## F-43m phase of AlP with Ge-for-P substitution at 6.25% of the P positions (doping level 1.5×10²¹ cm⁻³), neutral dopants on a regular lattice, r2SCAN cell of the dopant-free crystal, SOC off
LAK on r2SCAN geometries results
remark: not checked against measurements; its carriers are neither clearly free nor bound; the valence band edge is ill-defined
theoretical centre of gravity of the impurity band in the band gap above the top of the valence band: 0.22 eV
theoretical in-gap impurity band minimum (energy above the VBM): -0.05 eV
theoretical top of the impurity band in the band gap, measured from the valence band maximum: 0.48 eV
electron filling of the in-gap dopant band: 77 %
dopant (Ge) contribution to the in-gap defect band: 31 %
weight of the in-gap impurity band on the neighbors of Ge: 17 %

## interstitial sulfur just below the niobium (110) surface, 1.6 × 10¹⁴ S atoms/cm², most stable position down to a depth of 2.15 Å
rev-vdW-DF2 results
remark: a host atom moved far off its site
maximum host-atom displacement Δr$_{max}$: 1.32 Å
host deformation energy: 2.41 eV

## gaseous ZnEt2(OH2), name: aquadiethylzinc
G0W0@ωB97X-D3(BJ)//ωB97X-D3(BJ) results
remark: not checked against measurements
binding energy of occupied level 14 counted down from the HOMO, degenerate levels counted once: 15.7 eV
binding energy of occupied level 15 counted down from the HOMO, degenerate levels counted once: 16.2 eV
binding energy of occupied level 16 counted down from the HOMO, degenerate levels counted once: 19.5 eV
binding energy of occupied level 17 counted down from the HOMO, degenerate levels counted once: 19.6 eV
binding energy of occupied level 18 counted down from the HOMO, degenerate levels counted once: 19.6 eV
binding energy of occupied level 19 counted down from the HOMO, degenerate levels counted once: 23.4 eV

## AlN(10-10) surface terminated by one NH$_{2}$ per top-layer Al and one H per top-layer N, reaction N-AlEt2* + NH2 → N-AlEt(NH2)* + Et (ligand's substitution by a radical; following N-H* + AlEt3 → N-AlEt2* + C2H6; the grafted Al is bonded to one N and one NH2 of the surface), surface cell area 0.93 nm²
r2SCAN+rVV10 results
remark: not checked against measurements
net reaction energy including product desorption, from separated reactants to separated products: -1.62 eV